Computed values

beta-Si3N4 (space group P63/m), Hf on Si's site next to Hf on Si's site, charge 0 | r²SCAN (remark: such values missed their lab check) | initial-state N 1s BE shift vs. pristine bulk (one atom, 1.1 Å from defect center): -0.78 eV | initial-state N 1s BE shift vs. pristine bulk (one atom, 2.2 Å from defect center): -0.55 eV | initial-state N 1s BE shift vs. pristine bulk (one atom, 2.5 Å from defect center): -0.76 eV | initial-state N 1s BE shift vs. pristine bulk (one atom, 2.7 Å from defect center): -0.56 eV | initial-state N 1s BE shift vs. pristine bulk (one atom, 2.9 Å from defect center): 0.50 eV | initial-state N 1s BE shift vs. pristine bulk (one atom, 3.1 Å from defect center): -0.32 eV